r2SCAN meta-GGA predicts that tetragonal Rh5AgGa4 intermetallic (P4/mmm, #123) has an occupation n_4p per Ga atom of 2.0 and an occupied Ga 4p band centre relative to E_F of -4.53 eV.
r2SCAN+U predicts that NaLiNi(PO4)F (P21/c) has an occupation n_3d per Ni atom of 8.2, a Ni 3d-band center vs. VBM (occupied states) of -2.28 eV, an occupation n_3p per P atom of 1.1, a P 3p-band center vs. VBM (occupied states) of -5.21 eV, an occupation n_2p per O atom of 5.1 and an O 2p-band center vs. VBM (occupied states) of -2.98 eV.
r2SCAN meta-GGA gives orthorhombic W3CoB4 (tungsten cobalt boride) (Pmm2, #25) an occupation n_5d per W atom of 4.9, an occupied W 5d band centre relative to E_F of -4.14 eV, an occupation n_3d per Co atom of 7.8, an occupied Co 3d band centre relative to E_F of -2.16 eV, an occupation n_2p per B atom of 2.6 and an occupied B 2p band centre relative to E_F of -5.83 eV.
r2SCAN meta-GGA gives tetragonal Ba4AgIn2 intermetallic (I4/mmm, #139) an occupation n_5p per Ba atom of 6.0, an occupied Ba 5p band centre relative to E_F of -14.29 eV, an occupation n_4d per Ag atom of 9.9, an occupied Ag 4d band centre relative to E_F of -4.60 eV, an occupation n_5s per In atom of 1.7 and an occupied In 5s band centre relative to E_F of -4.96 eV.
r2SCAN meta-GGA gives tetragonal Au4Sn2BiSb (gold tin bismuth antimonide) (I4/mmm, #139) an occupation n_5d per Au atom of 9.6, an occupied Au 5d band centre relative to E_F of -4.79 eV, an occupation n_5s per Sn atom of 1.8, an occupied Sn 5s band centre relative to E_F of -6.96 eV, an occupation n_5p per Sn atom of 2.5 and an occupied Sn 5p band centre relative to E_F of -3.35 eV.
r2SCAN+rVV10 predicts that monoclinic C2H3AgN6O2 (P21/c, #14) has an occupation n_4d per Ag atom of 9.9, an Ag 4d-band center vs. VBM (occupied states) of -1.72 eV, an occupation n_2p per C atom of 2.6, a C 2p-band center vs. VBM (occupied states) of -6.34 eV, an occupation n_2p per O atom of 4.5 and an O 2p-band center vs. VBM (occupied states) of -3.93 eV.
r2SCAN+U predicts that monoclinic Ca2NiRhO6 (calcium nickel rhodium oxide) (C2/m, #12) has an occupation n_3d per Ni atom of 8.1, a Ni 3d-band center vs. VBM (occupied states) of -2.84 eV, an occupation n_4d per Rh atom of 6.5, a Rh 4d-band center vs. VBM (occupied states) of -4.88 eV, an occupation n_2p per O atom of 5.0 and an O 2p-band center vs. VBM (occupied states) of -2.54 eV.
r2SCAN+rVV10 gives trigonal WMo3Te4Se4 (P3m1, #156) an occupation n_5d per W atom of 5.2, a W 5d-band center vs. VBM (occupied states) of -2.43 eV, an occupation n_4d per Mo atom of 5.3, a Mo 4d-band center vs. VBM (occupied states) of -2.96 eV, an occupation n_5s per Te atom of 1.8 and a Te 5s-band center vs. VBM (occupied states) of -11.38 eV.
r2SCAN meta-GGA gives orthorhombic AcScO3 (actinium scandium oxide) (Imma, #74) an occupation n_2p per O atom of 4.8 and an O 2p-band center vs. VBM (occupied states) of -1.62 eV.
r2SCAN meta-GGA predicts that tetragonal CaY2SnN (calcium yttrium tin nitride) (P4/mmm, #123) has an occupation n_2p per N atom of 4.3 and an occupied N 2p band centre relative to E_F of -3.88 eV.
r2SCAN meta-GGA predicts that monoclinic La3Pt4As2 (lanthanum platinum arsenide) (C2/m, #12) has an occupation n_4s per As atom of 1.5, an occupied As 4s band centre relative to E_F of -11.48 eV, an occupation n_4p per As atom of 3.7 and an occupied As 4p band centre relative to E_F of -3.50 eV.
r2SCAN meta-GGA gives rhombohedral Tl5BiF8 (thallium bismuth fluoride) (R-3m, #166) an occupation n_6p per Bi atom of 1.0, a Bi 6p-band center vs. VBM (occupied states) of -4.29 eV, an occupation n_2p per F atom of 5.6 and a F 2p-band center vs. VBM (occupied states) of -2.89 eV.
r2SCAN+rVV10 gives rhombohedral SrLa4Y3Te8 (strontium lanthanum yttrium telluride) (R-3m, #166) an occupation n_5p per Te atom of 4.5 and an occupied Te 5p band centre relative to E_F of -4.22 eV.
r2SCAN+rVV10 predicts that tetragonal Sr2Sc2Sb2S (I4/mmm, #139) has an occupation n_3p per S atom of 4.8 and an occupied S 3p band centre relative to E_F of -5.78 eV.
r2SCAN meta-GGA predicts that cubic CdIr2S4 (cadmium iridium sulfide) (Fd-3m, #227) has an occupation n_4d per Cd atom of 10, a Cd 4d-band center vs. VBM (occupied states) of -8.65 eV, an occupation n_5d per Ir atom of 7.6, an Ir 5d-band center vs. VBM (occupied states) of -2.58 eV, an occupation n_3p per S atom of 4.6 and a S 3p-band center vs. VBM (occupied states) of -4.02 eV.
r2SCAN meta-GGA predicts that monoclinic Zn2ScO2(PO4) (C2/c, #15) has an occupation n_2p per O atom of 5.1 and an O 2p-band center vs. VBM (occupied states) of -3.03 eV.